Formula	Space group	Case	Theory	Remark	Result
gas-phase reaction WO2Cl2 → WO2Cl + Cl	-	-	a collision-limit estimate on PBE0-D3(BJ)	not checked against measurements	log10 of an upper bound on the high-pressure rate constant in s⁻¹ at 200 °C -31.6; log10 of an upper bound on the high-pressure rate constant in s⁻¹ at 300 °C -23.1; log10 of an upper bound on the high-pressure rate constant in s⁻¹ at 400 °C -17.1
aqueous cleavage of the Ga-O bond of Ga(OH)2(H2O)-OIn(OH)2(H2O) (a cluster model of an oxide of In, Ga, Zn or Sn, such as IGZO or ITO) by HF2⁻	-	1 M etchant, 3 more waters treated explicitly, bond from the metal to the incoming group forms first	ωB97M-V/SMD//B3LYP-D4	this method missed its lab check; includes the metal's uptake of water; the metal may hold too few waters; forms with a further bridge, which can be much lower, were left out	electronic energy of the pre-reaction complex with respect to the separated reactants -137.5 kJ mol⁻¹; electronic energy of the first transition state (Ga-F bond formation) relative to the separated reactants -119.9 kJ mol⁻¹; electronic energy of INT1 (scissile bond intact, new group other than water bound to the metal) relative to the isolated reactants -123.1 kJ mol⁻¹; electronic energy of the second transition state (formation of the Ga–F bond) with respect to the isolated reactants -119.2 kJ mol⁻¹; electronic energy of the second intermediate (bond intact, new non-water ligand on the metal) relative to separated reactants -138.2 kJ mol⁻¹; electronic energy of the product complex relative to the isolated reactants -107.7 kJ mol⁻¹
Ni(111) with adsorbed SiCl(CH3)2	-	-	RPBE//rev-vdW-DF2	the same calculation in rev-vdW-DF2 missed its lab check	E_form using CH4, SiH4, HCl and H2 gases as references -0.36 eV
Rh(211) with adsorbed CH3CCH	-	-	optB88-vdW//rev-vdW-DF2	the same calculation in rev-vdW-DF2 missed its lab check on binding energies	ΔG of adsorption at 200 °C and a pressure of 10 Pa, harmonic adsorbate model -1.63 eV; ΔG of adsorption at 300 °C and a pressure of 10 Pa, harmonic adsorbate model -1.36 eV; ΔG of adsorption at 400 °C and a pressure of 10 Pa, harmonic adsorbate model -1.10 eV
densified a-SiO2	-	reaction Si-O + HF → Si-F + H-O of one molecule with one Si-O bond, single typical site: bond length 1.63 Å, Si under attack with 4 O neighbors, departing O with 2 Si neighbors and a bond angle of 131°	r²SCAN on r²SCAN+rVV10 geometries	the same calculation in r2SCAN+rVV10 missed its lab check on reaction energies; the glass is a bond-switching model	ΔrE relative to the infinitely separated molecule and glass, negative if exoergic 0.50 eV
clean Ru(0001)	-	reaction Ru(tmm)(CO)3 → C7H5O3Ru* + H* (by C-H scission; Ru(tmm)(CO)3 = tricarbonyl(trimethylenemethane)ruthenium) at a full inhibitor layer of acetylacetone (enol) (bound by Hacac → C5H7O2* + ½ H2; 2.5 per nm²), supercell area 1.57 nm², p_gas = 10 Pa	transition-state theory on optB88-vdW//r²SCAN+rVV10	not checked against measurements; with estimated vibrations	log10 of the rate constant from the adsorbed state in s⁻¹ at 250 °C -5.5
Mo/o-Hf0.5Zr0.5O2/Mo stack in short circuit ((001)-oriented Pca2_1 film, (110)-oriented metal)	-	ordered-alloy slab of 8 cation planes, bcc Mo strained to fit the slab, abrupt single-domain approximation, polarization with respect to cubic fluorite, 1/2 O introduced per terminating cation at the upper interface	RPBE on r²SCAN+rVV10 geometries	not checked against measurements	shift in the average of the top and bottom electron barriers on switching the polarization from down to up 0.14 eV; Eup − E_down per unit area -0.12 J m⁻²
Al(C2H5)2I* dissociation to Al(C2H5)I* + C2H5* on Al3Ta(110)-Al	-	-	harmonic transition-state theory on optB88-vdW//rev-vdW-DF2	the same calculation in rev-vdW-DF2 missed its lab check on barriers; no saddle was found on the path	log10 of the forward rate constant in s⁻¹ at 200 °C 12.0; log10 of the forward rate constant in s⁻¹ at 300 °C 12.5; log10 of the forward rate constant in s⁻¹ at 400 °C 12.8; log10 kb (s⁻¹ per site, unit coverages) at 300 °C 13.1; log10 of the probability of reaction per surface impingement from the gas at 300 °C 0.0
mono-H-terminated Si(111), one H per top-layer Si	-	etch step H2O2(g) → H2O (near the surface, with no covalent bond to it) + O (on its neighbour Si and the site's own Si), with the surface's Si-Si (the named bond) parted (the first reaction of H2O2 near the Si-Si back bond of (*Si)2Si(OH)2; once the site has reacted with 1 H2O), 1.15 nm² surface cell	rev-vdW-DF2//r²SCAN+rVV10	not checked against measurements	pre-reaction adsorption energy, negative for a bound state -0.50 eV; energy of the product relative to the separated reactants -5.20 eV
clean monoclinic HfO2(-111) surface	-	surface Hf atom (bonded to 6 O, and to C of the adsorbate; 0.8 Å below the adsorbate-free surface's top heavy atom) beside intact adsorbed InMe3, surface coverage 0.76 nm⁻²	PBEsol ΔSCF on r²SCAN+rVV10 geometries	its lab check passed, but had no case like this; less sure for a transition metal in a compound	binding energy offset of the hafnium 4f7/2 photoemission peak from the substrate's own peak 0.04 eV
gas-phase reaction MoCl3(OH)2 → MoCl3(OH) + OH	-	-	a collision-limit estimate on PBE0-D3(BJ)	not checked against measurements	log10 of an upper bound on the high-pressure rate constant in s⁻¹ at 200 °C -11.1; log10 of an upper bound on the high-pressure rate constant in s⁻¹ at 300 °C -6.0; log10 of an upper bound on the high-pressure rate constant in s⁻¹ at 400 °C -2.4
hydroxylated monoclinic ZrO2(-111) facet bearing 4.5 bridging OH groups per square nanometer	-	tricarbonyl(trimethylenemethane)ruthenium adsorbed on a full inhibitor layer of trimethoxy(propyl)silane (bound by Si(nPr)(OMe)3 + H* → SiC5H13O2* + CH4O; 2.3 per nm²), less one molecule per cell,, 1.33 nm² supercell	rev-vdW-DF2//r²SCAN+rVV10	not checked against measurements	non-dissociative adsorption energy (negative if bound) -0.87 eV
amorphous oxide of In and Ga in the atomic ratio 3:1	-	O atom (bonded to 3 In at 2.05 to 2.13 Å), defect-free, melt-quenched sample 3	r²SCAN with semicore states	such values missed their lab check; a learned potential made the glass	electric quadrupole coupling constant C_Q of the O-17 nucleus 5.57 MHz
an O vacancy near the interface of amorphous HfO2 on amorphous In2O3	-	0.7 Å into the amorphous HfO2 from interface 2, at a site bonded to 2 Hf + 2 In, Fermi level at the VBM of amorphous In2O3, against O2 molecules	HSE06	one site in one model; not checked against measurements	formation energy (q = 0) 5.06 eV
the gas-phase dissociation Zr(OiPr)3⁻ → Zr(OiPr)2 + OiPr⁻	-	-	ωB97M-V//ωB97X-D3(BJ)	not checked against measurements; a ground state's spin is unsure; spin-contaminated	ΔE_diss(0 K) 3.74 eV
aqueous cleavage of the Si-N bond of Si(NHSiH3)2(OH)-NHSiH3 (a cluster model of silicon nitride) by water (helped by NH4⁺)	-	associative alternative to the lowest reaction path identified, at 1 M etchant with 3 more explicit waters	ωB97M-V/C-PCM//B3LYP-D4	this method missed its lab check; ωB97M-V's Si-N barriers are far below those from measured etch rates	effective activation Gibbs energy at 25 °C (maximum rise above the lowest preceding minimum, reactants included) 97.0 kJ mol⁻¹
C	Fd-3m	Cu on C's site, charge -2, spin 1/2, about Cs symmetry, nucleus: Cu with 6 C at 1.78 to 2.49 Å, part of the defect and with the most spin	PBEsol on HSE06 geometries	transition-metal guests' couplings missed their lab check; the orbital term is left out, and may be large	dipolar ⁶³Cu hyperfine coupling A_dip (A∥ = A_iso + 2A_dip) 166 MHz
0.5 ML O(3-fold hollow)/Mo(110)-(2×1)	-	As atom (bonded to 3 H, and to Mo of the surface) of intact adsorbed AsH3, surface coverage 0.89 nm⁻²	PBEsol ΔSCF on r²SCAN+rVV10 geometries	not checked against measurements; at best metastable, as a reacted form is lower	ΔEB(As 3d5/2) relative to As bound to 3 H in AsH3(g), with the adsorbate-free work function φ added to the Fermi-referenced EB -1.23 eV
(111) face of platinum with one silver atom incorporated substitutionally in its first atomic layer	-	-	rev-vdW-DF2	this method missed its lab check on pure metals	formation energy of substitutional Ag on the Pt site (referenced to the elemental solids) -0.28 eV; E_seg (vs. equivalent site 4.6 Å deep, negative when this site is preferred) -0.39 eV
amorphous In-Ga-Zn oxide (In:Ga:Zn = 1:3:6)	-	O atom (bonded to 2 Ga and 2 Zn at 1.85 to 2.43 Å), defect-free, quenched sample 4	r²SCAN with semicore states	such values missed their lab check; a learned potential made the glass	electric quadrupole coupling constant C_Q of the O-17 nucleus 3.54 MHz
clean Co(0001)	-	B atom (in BCl; bonded to Cl, and to 3 Co of the surface) of reacted BCl3 (split into BCl (on Co) and 2 × Cl (on Co)), surface coverage 1.19 nm⁻²	RPBE ΔSCF on r²SCAN+rVV10 geometries	not checked against measurements; other products may be lower	ΔEB(B 1s) relative to B bound to 3 Cl in BCl3(g), with the adsorbate-free work function φ added to the Fermi-referenced EB -5.84 eV
a-InGaZnO4 (low density, 4.75 g/cc)	-	Zn atom (bonded to 4 O; 3.77 Å from the defect) at an O vacancy holding two H (charge +2; as one H on metal and a hydroxyl; the missing O was bonded to 2 In and 1 Ga; nearest metals Ga at 1.7 Å, In at 2.0 Å, In at 2.4 Å, Ga at 3.3 Å and Zn at 3.8 Å)	r2SCAN	not checked against measurements; a learned potential made the glass; without the cell's charged background, about 0.2 eV higher per unit of positive charge; with the core hole its sign may differ	initial-state contribution to the Zn 1s binding energy shift from the average over Zn atoms in the defect-free film 0.03 eV; initial-state Zn 1s core-level shift (CLS) from the same atom's binding energy in the pristine structure 0.36 eV
encounter complex of TaCl5 and HN(CH3)2 in the gas-phase protolysis yielding Ta(N(CH3)2)Cl4 and HCl	-	spin singlet	r²SCAN-D4//ωB97X-D3(BJ)	not checked against measurements	ΔH_298 with respect to the isolated reactants -121.2 kJ mol⁻¹
HI on Al/Ni-terminated NiAl(110) with 10.7 preadsorbed O atoms/nm²	-	surface cell area 0.94 nm²	RPBE//rev-vdW-DF2	the same calculation in rev-vdW-DF2 missed its lab check on clean surfaces; the surface itself rearranges; an adsorbed state may be short-lived; it binds differently on the clean surface	ΔE_ads relative to the clean surface (positive = weaker adsorption) 0.22 eV
gaseous Hf(NMe2)3(OiPr)	-	name: tris(dimethylamido)(isopropoxo)hafnium	ωB97X-D3(BJ)	-	distance from central Hf to ligand N 2.045 angstrom; hafnium–oxygen distance 1.952 angstrom; narrowest N–Hf–N angle 107 °; maximum N–Hf–N valence angle 109 °; smallest ∠(N–Hf–O) 110 °; widest N–Hf–O angle 112 °
reaction of the silicon oxynitride model cluster Si(OSiH3)2(OH)-NHSiH3 with aqueous HF2⁻ to break the Si–N bond	-	3 additional explicit water molecules, 1 M etchant, associative mechanism	PBE0-D3(BJ)/SMD//B3LYP-D4	this method missed its lab check	Gibbs energy change ΔG for forming the prereaction complex from the separated reactants at 25 °C 15.0 kJ mol⁻¹; free energy of the Si–F bond-forming transition state TS1 relative to the isolated reactants at 25 °C 64.3 kJ mol⁻¹; free energy ΔG of the reaction intermediate referenced to infinitely separated reactants (adduct, 25 °C) 15.5 kJ mol⁻¹; relative free energy of TS2 at 25 °C (Si-N cleavage, separated reactants taken as zero) 19.9 kJ mol⁻¹; Gibbs free energy change from the separated reactants to the product complex at 25 °C -10.6 kJ mol⁻¹
Mo2C (dimolybdenum carbide)	Pbcn, No. 60	Cu in solid solution, chemical-potential range limited by precipitation of the pure elements or by vacancies forming spontaneously, without other compounds as competing phases	r2SCAN	this method missed its lab check	Q (V_Mo mechanism, equilibrium, Mo-rich, from the most stable site) 5.03 eV; Q (V_Mo mechanism, equilibrium, C-rich, from the most stable site) 4.78 eV
the gas-phase ligand exchange MoOCl4 + SiH2Cl2 → MoH(O)Cl3 + SiHCl3	-	-	transition-state theory with Eckart tunneling on PW6B95-D3(BJ)//ωB97X-D3(BJ)	not checked against measurements	base-10 logarithm of the limiting high-pressure rate constant k∞ in cm³ molecule⁻¹ s⁻¹ at 100 °C -23.9; base-10 logarithm of the limiting high-pressure rate constant k∞ in cm³ molecule⁻¹ s⁻¹ at 200 °C -22.1; base-10 logarithm of the limiting high-pressure rate constant k∞ in cm³ molecule⁻¹ s⁻¹ at 300 °C -20.9; base-10 logarithm of the limiting high-pressure rate constant k∞ in cm³ molecule⁻¹ s⁻¹ at 400 °C -20.0
Pca2_1 Hf0.5Zr0.5O2:(Gd,Ti) with 12.5% Gd and 6.25% Ti on the cation sublattice and 3.12% charge-compensating V_O on the O sublattice	-	σ = 0, Hf13Zr13Gd4Ti2O62 SQS (one configuration), monodomain, direction 1 = longest axis, direction 3 = +P defined from the fluorite structure	r2SCAN	not checked against measurements; the polar phase is strongly distorted	elastic stiffness C11 339 GPa; elastic stiffness C22 382 GPa; elastic stiffness C33 382 GPa; elastic stiffness C23 127 GPa; elastic stiffness C13 107 GPa; elastic stiffness C12 136 GPa
amorphous In-Zn oxide (In:Zn = 1:1)	-	O atom (bonded to 3 In and 1 Zn; 2.55 Å from the defect) at interstitial H (charge -1; as H on metal; nearest metals Zn at 1.7 Å, In at 1.8 Å, Zn at 2.5 Å, In at 2.8 Å and Zn at 3.3 Å)	LAK on r²SCAN geometries	such values missed their lab check; a learned potential made the glass; usually not the lowest form at this charge	electric quadrupole coupling constant C_Q of the O-17 nucleus 1.63 MHz
C adatoms on the Si-terminated (011) surface of PtSi (axes b < a < c)	-	surface cell area 1.58 nm²	r²SCAN+rVV10//rev-vdW-DF2	not checked against measurements; the surface itself rearranges; lies above a mixture of thinner and denser layers in rev-vdW-DF2	E_form per adsorbate (mean, 5.7 nm⁻², reference states CH4(g), H2(g)) 3.31 eV; E_form per adsorbate (mean, 6.3 nm⁻², reference states CH4(g), H2(g)) 3.39 eV; E_form per adsorbate (mean, 7.6 nm⁻², reference states CH4(g), H2(g)) 3.46 eV
MoF6 on the Si-terminated (110) surface of Mo5Si3	-	-	optB88-vdW//rev-vdW-DF2	the same calculation in rev-vdW-DF2 missed its lab check	adsorbate binding energy (negative = attractive) -1.74 eV; energy of formation from Mo(s), HF(g) and H2(g) -3.62 eV